CeTi2O6 (C2/m) was studied in r²SCAN, where its magnetic moment per atom equals 0.00 μ_B/atom.

Mn3GaGe4 (P-4n2, no. 118) was studied in r²SCAN (remark: the magnetic order is undecided), where its magnetic moment per atom equals 0.03 μ_B/atom.

BaIr2O6 (P-31m, no. 162) was studied in r²SCAN, where its magnetic moment per atom equals 0.00 μ_B/atom.

LaNiAl (Pnma, no. 62) was studied in r²SCAN, where its magnetic moment per atom equals 0.00 μ_B/atom.

disodium ditungstate (P21/c, no. 14) was studied in r²SCAN, where its magnetic moment per atom equals 0.00 μ_B/atom.

Within r²SCAN, La6PtGa2 (P-62m, no. 189) is found to have a magnetic moment per atom of 0.00 μ_B/atom.

La5Se5S2 (C2/m) was studied in PBEsol, where its magnetic moment per atom equals 0.00 μ_B/atom.

Within HSE06+D3, AgIn3P2Se2 (P-4m2, no. 115) is found to have a magnetic moment per atom of 0.00 μ_B/atom.

Within r²SCAN, RbTlCa2Re2O10 (P4/nmm, no. 129) is found to have a magnetic moment per atom of 0.00 μ_B/atom.

Sc3Cu3Sb4 (I-43d, no. 220) was studied in r²SCAN, where its magnetic moment per atom equals 0.00 μ_B/atom.

Within r²SCAN+rVV10, Mg3WN4 (P-43m) is found to have a magnetic moment per atom of 0.00 μ_B/atom.

Within r²SCAN, Pt4CuAl (Cm, no. 8) is found to have a magnetic moment per atom of 0.00 μ_B/atom.

rhenium diboride (R-3m, no. 166) was studied in r²SCAN, where its magnetic moment per atom equals 0.00 μ_B/atom.

CsTaW6S14 (P-6, no. 174) was studied in r²SCAN+rVV10, where its magnetic moment per atom equals 0.00 μ_B/atom.

Within r²SCAN+rVV10, B5C2N5 (Cc, no. 9) is found to have a magnetic moment per atom of 0.00 μ_B/atom.

VB3 (C2/m, no. 12) was studied in r²SCAN, where its magnetic moment per atom equals 0.00 μ_B/atom.

HfNb11N20 (Pm) was studied in r²SCAN, where its magnetic moment per atom equals 0.00 μ_B/atom.

NaBiSn3(PO4)6 (R3, no. 146) was studied in r²SCAN+rVV10, where its magnetic moment per atom equals 0.00 μ_B/atom.

Within r²SCAN, NaNb8O14 (Pbam, no. 55) (remark: the magnetic order is undecided) is found to have a magnetic moment per atom of 0.04 μ_B/atom.

TlO(OH) (Pnma, no. 62) was studied in r²SCAN+rVV10, where its magnetic moment per atom equals 0.00 μ_B/atom.

LaPrF6 (P321, no. 150) was studied in r²SCAN+rVV10 (remark: 4f moments left out), where its magnetic moment per atom equals 0.00 μ_B/atom.

Within HSE06, La17GdCu6O36 (C2/m, no. 12) (remark: the magnetic order is undecided) is found to have a magnetic moment per atom of 0.12 μ_B/atom.

RbHf4N5 (R-3m, no. 166) was studied in r²SCAN, where its magnetic moment per atom equals 0.00 μ_B/atom.

Within r²SCAN, Th2Ir2In (Cmmm) is found to have a magnetic moment per atom of 0.00 μ_B/atom.

Within B3LYP, BeCd7SnSi7As12P4 (P1, no. 1) is found to have a magnetic moment per atom of 0.00 μ_B/atom.

Within r²SCAN, NiHg2O (R3m, no. 160) (remark: the magnetic order is undecided) is found to have a magnetic moment per atom of 0.46 μ_B/atom.

Within r²SCAN+U, Mg2Ni2Ta2O9 (P3c1, no. 158) is found to have a magnetic moment per atom of 0.00 μ_B/atom.

Ti8MoC6Sb2 (Pc, no. 7) was studied in r²SCAN, where its magnetic moment per atom equals 0.00 μ_B/atom.

Within r²SCAN, Cu21Mn3Si3O12(PO4)5 (P1, no. 1) is found to have a magnetic moment per atom of 0.00 μ_B/atom.

orthorhombic PtSi (Pnma) was studied in r²SCAN, where its magnetic moment per atom equals 0.00 μ_B/atom.

SmMgSb (I4/mmm) was studied in r²SCAN (remark: 4f moments left out), where its magnetic moment per atom equals 0.00 μ_B/atom.

Sr4AgTa3O12 (P21/c, no. 14) was studied in r²SCAN, where its magnetic moment per atom equals 0.00 μ_B/atom.